DFT results

Compound, Space group, Case, Theory, "Optical gap (first bright exciton, based on the HSE06 fundamental gap) [eV]"
caesium hexafluorozirconate, P6₃mc, gap: HSE06, "the Bethe-Salpeter equation (on r2SCAN's bands, from HSE06's gap)", 5.97
ordered Rb₁.₅Li₀.₅BeF₄, P3̄m1, gap: HSE06, "the Bethe-Salpeter equation (on r2SCAN's bands, from HSE06's gap)", 7.53